First-principles data

When SnNiCuPd (F4̄3m, cubic) is calculated with GGA-PBEsol, the average volume per atom is 14.2 Å3/atom.